First-principles data

Calculations on BaGaSbS4 [P2_1/m, monoclinic] with r2SCAN + spin-orbit coupling yield a spin-splitting energy ΔE (VB) of 0.00 meV, an α (VB spin splitting) of 0.00 eV Å, a CB spin splitting of 0.00 meV and a conduction-band spin-splitting coefficient α of 0.00 eV Å. Calculations on Rb3KCu2P2 [Pm, monoclinic] with r2SCAN + spin-orbit coupling yield a spin-splitting energy ΔE (VB) of 0.00 meV and a CB spin splitting of 0.00 meV. With r2SCAN + spin-orbit coupling, we obtain for TlAcW2O8 [C2/c, monoclinic] a spin-splitting energy ΔE (VB) of 0.00 meV, an α (VB spin splitting) of 0.00 eV Å, a CB spin splitting of 0.00 meV and a conduction-band spin-splitting coefficient α of 0.00 eV Å. With r2SCAN + spin-orbit coupling, we obtain for La3NbO4S3 [Pna21] a spin-splitting energy ΔE (VB) of 0.00 meV, an α (VB spin splitting) of 0.08 eV Å and a CB spin splitting of 0.00 meV.